First-principles data

[B2GP-PLYP-D3(BJ)//ωB97X-D3(BJ)] gas-phase dipolar dissociation e⁻ + Ru(CO)₂ → Ru(CO)⁻ + CO⁺ + e⁻ (remark: not checked against measurements; spin-contaminated): 0 K thermochemical threshold energy = 15.04 eV
[ωB97X-D3(BJ)] gaseous NiO(CO)3 (remark: a species has a lower, rearranged form): electric dipole magnitude = 3.56 D
[RPBE//rev-vdW-DF2] chain-C6 adsorbed on Si-terminated NiSi2(111), chain-C6: a chain of bare carbon atoms (remark: the same calculation in rev-vdW-DF2 missed its lab check; the surface itself rearranges): formation energy relative to CH₄(g) and H₂(g) = 13.84 eV
[PBE0-D3(BJ)//ωB97X-D3(BJ)] the gas-phase dissociation Cu(OAc) → Cu + OAc (remark: not checked against measurements): bond cleavage energy at 0 K = 3.17 eV
[r2SCAN] hexagonal gallium nitride, nitrogen antisite on the gallium site (N_Ga), net spin 0 μB at charge +2 and 1 μB at charge +1, in a metastable form at charge +1 (remark: such values missed their lab check): emission linewidth at 0 K for electron capture by the +2 charge state = 0.40 eV
[scalar-relativistic r2SCAN] isolated neutral Ar–Tc atom pair, lowest electronic state found, relative to the separate atoms (remark: not checked against measurements; r2SCAN's free Tc atom has a configuration that isn't the lowest in CCSD(T)): interaction energy at a separation of 1.5 Å = 15.71 eV, interaction energy at a separation of 1.6 Å = 10.67 eV, interaction energy at a separation of 1.8 Å = 5.107 eV, interaction energy at a separation of 2 Å = 2.647 eV, interaction energy at a separation of 2.2 Å = 1.259 eV, interaction energy at a separation of 2.4 Å = 0.612 eV
[ωB97X-D3(BJ)] gaseous CoCl2(NMe3), name: dichloro(trimethylamine)cobalt: minimum center–ligand bond length r(Co–Cl) = 2.156 Å, longest center-to-ligand Co–Cl distance = 2.172 Å, distance between Co and N = 2.080 Å, θ_Cl-Co-Cl = 146 deg, smallest Cl–Co–N bond angle = 104 deg, largest ∠Cl–Co–N = 110 deg
[r2SCAN] non-crystalline In-Ga oxide of metal composition In:Ga = 2:1, O atom (bonded to 3 In and 1 Ga; 3.88 Å from the defect) at interstitial H (charge +1; as a hydroxyl; nearest metals In at 2.4 Å, In at 2.6 Å, In at 2.7 Å, In at 2.7 Å and Ga at 2.9 Å) (remark: such values missed their lab check; a learned potential made the glass; the sign means little, as η is near 1): oxygen-17 quadrupolar coupling C_Q = -1.32 MHz, EFG tensor asymmetry = 1
[r2SCAN+rVV10] hydroxylated (-111) surface of monoclinic HfO₂ with 2.3 terminal and 2.3 bridging OH groups per nm², Cl atom (bonded to Ta; Cl-Ta 2.32 Å; one of 2 alike) of intact adsorbed TaCl5, coverage 0.76 per nm² (remark: a bond of the surface opens): height along the surface normal, measured from the adsorbate-free slab's topmost heavy atom = 1.6 Å
[CCSD(T)//ωB97X-D3(BJ)] the gas-phase dissociative ionization e⁻ + TiCp(OH) → TiCp⁺ + OH + 2 e⁻ (remark: not checked against measurements): 0 K thermochemical threshold energy = 11.20 eV
[r2SCAN+rVV10] atomic N adsorbed on amorphous SiO2 with 2.1 OSiMe3 and 2.1 OH per nm², coverage 0.69 per nm² (remark: distant slab atoms move, so it may depend on the cell's size; one small patch, and a learned potential made the glass; the surface is metastable, as it has a lower form; at best metastable, as a reacted form is lower in r2SCAN+rVV10; a bond of the surface opens): E_def,surf = 3.86 eV, adsorbate-slab interaction energy, excluding deformation energies = -5.02 eV, nonlocal dispersion contribution to the adsorption energy = -0.13 eV, adsorption-induced change in zero-point energy = 0.11 eV, largest harmonic wavenumber of the adsorbed species = 1146 cm-1
[rev-vdW-DF2] N(CH₃)₂* on Al/Co-terminated CoAl(110), 0.91 nm² cell (remark: not checked against measurements): E_f/adsorbate (mean) at 1.1 per nm², gas references CH₄, NH₃ and H₂ = 1.20 eV, E_f/adsorbate (mean) at 2.2 per nm², gas references CH₄, NH₃ and H₂ = 1.17 eV, E_f/adsorbate (mean) at 3.3 per nm², gas references CH₄, NH₃ and H₂ = 1.24 eV, E_f/adsorbate (mean) at 4.4 per nm², gas references CH₄, NH₃ and H₂ = 1.24 eV
[r2SCAN-D4//ωB97X-D3(BJ)] dissociative electron capture by Pt(PF₃)₄ in the gas phase giving Pt(PF₃)₃ + PF₃⁻ (remark: not checked against measurements): 0 K thermochemical threshold energy = 1.58 eV
[rev-vdW-DF2] an adlayer of BH on W(110), 1.14 nm² cell: electron work function at a surface coverage of 0.9 nm⁻² = 5.13 eV, layer-averaged Bader charge of the adsorbates at a surface density of 0.9 nm⁻² = -0.62 e, electron work function at a surface coverage of 5.3 nm⁻² = 5.08 eV, layer-averaged Bader charge of the adsorbates at a surface density of 5.3 nm⁻² = -0.55 e, electron work function at a surface coverage of 7.9 nm⁻² = 5.12 eV, layer-averaged Bader charge of the adsorbates at a surface density of 7.9 nm⁻² = -0.49 e
[RPBE-D3//r2SCAN+rVV10] AlMe2Cl adsorbed on chlorinated rutile TiO2(110), with 2.6 terminal Cl and 2.6 bridging Cl per nm², coverage 0.87 per nm², intact (remark: not checked against measurements; depends on the slab's thickness; at best metastable, as a reacted form is lower in r2SCAN+rVV10): adsorption energy relative to ½ [AlMe2Cl]2 = -0.75 eV
[r2SCAN] fcc copper(111) electrodes sandwiching roughly 5 Å of melt-quenched TaN, the lowest in energy of 3 small samples, listed from the bottom up, close-packed rows parallel, the two leads aligned (remark: a learned potential made the glass; the film has reacted with the leads): average Bader charge of Ta atoms in the interlayer = 1.75 e, average Bader charge of N atoms in the interlayer = -1.63 e